Calculated properties

## C on O's site near the interface of amorphous SiO2 on amorphous InGaZnO4 (model 2), 3.4 Å into the amorphous InGaZnO4 from interface 2
TASK results
remark: one site in one model; the glass itself may hold the carrier; includes a wider rearrangement of the stack; its depth differs with its charge; the same calculation in HSE06 missed its lab check
(+4/-2) charge transition level above the VBM of amorphous InGaZnO₄: 1.85 eV

## C-on-O substitutional defect near the amorphous HfO₂/amorphous InGaZnO₄ heterointerface, within non-crystalline InGaZnO₄, 3.1 Å from interface no. 1
HSE06 results
remark: one site in one model; one charge is only metastable; the glass itself may hold the carrier; includes a wider rearrangement of the stack; its depth differs with its charge; this method missed its lab check
(+4/+3) charge transition level above the VBM of amorphous InGaZnO₄: 3.03 eV
(+2/-2) charge transition level above the VBM of amorphous InGaZnO₄: 3.56 eV

## Zn on Al's site near the interface of amorphous Al2O3 on amorphous InGaZnO4, 0.4 Å into the amorphous Al2O3 from interface 2, at a site bonded to 4 O
HISS results
remark: one site in one model; a metastable level in HSE06; not converged with the cell's size; the same calculation in HSE06 missed its lab check
(0/-1) charge transition level above the VBM of amorphous InGaZnO₄: 1.49 eV